{"compound": "YCuAl2", "space_group": "C2/m", "system": "neutral Al vacancy, 36-atom cell, from the pure elements", "method": "HSE", "remark": "doubtful: it includes the strain energy of another functional's geometry", "formation energy E_f [eV]": 2.07}
{"compound": "Hg3Zn5S6Se2", "space_group": "P3m1", "system": "neutral Se vacancy (site 1 of 2), 48-atom cell, from the pure elements", "method": "HSE", "remark": "doubtful: it includes the strain energy of another functional's geometry", "formation energy E_f [eV]": 0.73}
{"compound": "Sr-Ir-Zn compound Sr2IrZn", "space_group": "R3m, rhombohedral", "system": "neutral Sr self-interstitial, 28-atom cell, from the pure elements", "method": "LDA", "remark": "doubtful: it includes the strain energy of another functional's geometry", "formation energy E_f [eV]": 1.17}
{"compound": "Mo-Co compound MoCo5", "space_group": "R-3c, rhombohedral", "system": "neutral Co on the Mo site, 36-atom cell, Mo-rich", "method": "r²SCAN+rVV10", "remark": "doubtful: it includes the strain energy of another functional's geometry", "formation energy E_f [eV]": -0.79}